formula & system & method & remark & net GPC (Rh, 100 °C) [atoms/nm²] & net GPC (Rh, 200 °C) [atoms/nm²] & net GPC (Rh, 300 °C) [atoms/nm²] & net GPC (Rh, 400 °C) [atoms/nm²] \\
\hline
RhCp(cod)/HCOOH thermal ALD process for Rh on Rh(111) & doses: 10 Pa for 2 s then 100 Pa for 10 s, with 5 s purges, cod: 1,5-cyclooctadiene & a mean-field microkinetic model on RPBE//rev-vdW-DF2 (worse than guessing on published processes) & this model missed its lab check; the model has no sink for the precursor's carbon, so any that stays limits growth; no growth of Rh; that may be false, as this functional puts deposition too far uphill & 0.00 & 0.00 & 0.00 & 0.00 \\